Simulation summary

We ran r²SCAN+rVV10//rev-vdW-DF2 on the reaction MoF6* → MoF5* + F* on Mo(110) precovered with 10.7 H per nm² (1.12 nm² cell) (remark: the same calculation in rev-vdW-DF2 missed its lab check on clean surfaces' barriers; a bond is so stretched that an adsorbate may be little more than its pieces; an adsorbed state may be short-lived; a ligand has nearly left the adsorbed molecule; the barrier may be too low, as DFT didn't follow the whole path; no saddle was found on the path) and found that its barrier along the proposed path, relative to the adsorbed reactant is 0.00 eV.

We ran rev-vdW-DF2 on the dissociation of Co(CH3NC(CH3)NCH2)(Me-amd)* into Co(Me-amd)* and CH3NC(CH3)NCH2* on Co/Si-terminated CoSi(100) (Me-amd: N,N'-dimethylacetamidinate) (remark: this method missed its lab check; no saddle, and the path may rise further) and found that its barrier along the proposed path, relative to the adsorbed reactant is 0.43 eV.

When the MoSi2(10-11) surface reaction MoOBr3* → MoOBr2* + Br* (hexagonal crystal structure, Si-terminated slab) is calculated with RPBE//rev-vdW-DF2 (remark: the surface itself rearranges; no saddle, as the path falls straight to the products; the top lies below the separated reactants or products), the barrier along the proposed path, relative to the adsorbed reactant is -0.12 eV.

We ran rev-vdW-DF2 on the step Al(CH3CH(CH2)CH3)Cl2* → AlCl2* + CH3CH(CH2)CH3* on the Al/Co-terminated CoAl(110) surface (remark: this method missed its lab check; no saddle, as the path falls straight to the products) and found that its barrier along the proposed path, relative to the adsorbed reactant is 0.12 eV and its Ea,app along the proposed path (gas-phase reactant as reference) is -1.89 eV.

When the decomposition AlHCl* → AlCl* + H* over Al-terminated γ-TiAl(110) is calculated with rev-vdW-DF2 (remark: this method missed its lab check; no saddle was found on the path), the barrier along the proposed path, relative to the adsorbed reactant is 0.06 eV.

We ran rev-vdW-DF2 on the dissociation step Al(C2H5)3(a) → Al(C2H5)2(a) + C2H5(a) on the Al-terminated RuAl(100) slab with extra Al preadsorbed at an areal density of 14.9 nm⁻² (1.07 nm² cell) (remark: this method missed its lab check on clean surfaces' barriers; an adsorbed state may be short-lived; the layer is metastable; no saddle, as the path falls straight to the products; the top lies below the separated reactants or products) and found that its barrier along the proposed path, relative to the adsorbed reactant is -0.01 eV.

We ran optB88-vdW//rev-vdW-DF2 on the elementary step SiHI2* + * → SiI2* + H* on tetragonal WSi2(112) with Si termination (remark: the same calculation in rev-vdW-DF2 missed its lab check; no saddle, as the path falls straight to the products) and found that its barrier along the proposed path, relative to the adsorbed reactant is 0.38 eV.

We ran optB88-vdW//rev-vdW-DF2 on dissociation of adsorbed Al(CH3)BrCl into Al(CH3)Br* and Cl* on Al-terminated Al3Ta(110) (remark: the same calculation in rev-vdW-DF2 missed its lab check; no saddle was found on the path; the top lies below the separated reactants or products) and found that its barrier along the proposed path, relative to the adsorbed reactant is 0.38 eV and its Ea,app along the proposed path (gas-phase reactant as reference) is -1.66 eV.

We ran r²SCAN+rVV10//rev-vdW-DF2 on breakdown of CH2CO already adsorbed on ruthenium (0001) into CH2* and CO* (remark: the same calculation in rev-vdW-DF2 missed its lab check; no saddle, as the path falls straight to the products) and found that its barrier along the proposed path, relative to the adsorbed reactant is 0.43 eV and its Ea,app along the proposed path (gas-phase reactant as reference) is -1.92 eV.

We ran rev-vdW-DF2 on the reaction W(CH3)5* → W(CH3)4* + CH3* on W(110) (remark: this method missed its lab check; no saddle, as the path falls straight to the products) and found that its barrier along the proposed path, relative to the adsorbed reactant is 0.07 eV.

When the reaction Rh(Me-amd)(CO)2* → Rh(CO)2* + Me-amd* on Si-terminated MnP-type RhSi(011) (axes b < a < c) (Me-amd: N,N'-dimethylacetamidinate) is calculated with rev-vdW-DF2 (remark: this method missed its lab check; no saddle, as the path falls straight to the products; the top lies below the separated reactants or products), the barrier along the proposed path, relative to the adsorbed reactant is -0.02 eV and the Ea,app along the proposed path (gas-phase reactant as reference) is -3.64 eV.

We ran optB88-vdW//rev-vdW-DF2 on breakdown of CHCOH already adsorbed on rhodium (111) into COH* and CH* (remark: the same calculation in rev-vdW-DF2 missed its lab check; no saddle, as the path falls straight to the products) and found that its barrier along the proposed path, relative to the adsorbed reactant is 0.50 eV and its Ea,app along the proposed path (gas-phase reactant as reference) is -2.88 eV.

When the reaction Ni(cyclo[CCHCHCHCH])* → Ni* + cyclo[CCHCHCHCH]* on Si-terminated NiSi2(111) is calculated with RPBE//rev-vdW-DF2 (remark: no saddle was found on the path), the barrier along the proposed path, relative to the adsorbed reactant is 0.76 eV.

We ran rev-vdW-DF2 on the reaction Ir(C2H4)2(Cp)* → Ir(cyclo[CCHCHCHCH])(C2H4)2* + H* on Ir(211) (remark: this method missed its lab check; it probably has a faster way to split; no saddle was found on the path) and found that its barrier along the proposed path, relative to the adsorbed reactant is 0.52 eV and its Ea,app along the proposed path (gas-phase reactant as reference) is -3.15 eV.

When the reaction Ti(N(CH3)2)(Cp)* → Ti(N(CH3)2)* + (Cp)* on Si-terminated C54-TiSi2(111) is calculated with r²SCAN+rVV10//rev-vdW-DF2 (remark: the same calculation in rev-vdW-DF2 missed its lab check; no saddle, and the path may rise further), the barrier along the proposed path, relative to the adsorbed reactant is 1.96 eV.